K2NiF4-type strontium orthostannate (space group I4/mmm, no. 139), biaxially strained by +0.8% in the (110) plane | DFT-r2SCAN | volume per atom: 15.1 A^3/atom
Ga4P2AsSb (space group R3m) | DFT-PBE | volume per atom: 23.8 A^3/atom
trigonal SrCeO₃ (strontium cerate) (space group P3m1, no. 156), biaxially strained by +2.4% in the (0001) plane | DFT-PBE | volume per atom: 16.1 A^3/atom
HgZnGa4S8 (space group C2), at 6 GPa | DFT-PBE | volume per atom: 19.9 A^3/atom